Calculated properties

Compound, Space group, Method, Result
Ti2TaPt5, Ibam, r2SCAN, n(Ti 3d) per atom summed over filled states 2.8; normalized first moment of the occupied Ti 3d projected density of states about E_F -2.63 eV; n(Ta 5d) per atom summed over filled states 3.9; normalized first moment of the occupied Ta 5d projected density of states about E_F -3.68 eV; n(Pt 5d) per atom summed over filled states 8.9; normalized first moment of the occupied Pt 5d projected density of states about E_F -4.15 eV
Ba4Mg6F19, I23, r2SCAN, nearest-neighbour bond length d(Mg–F) 1.98 Å; nearest-neighbour bond length d(Ba–F) 2.73 Å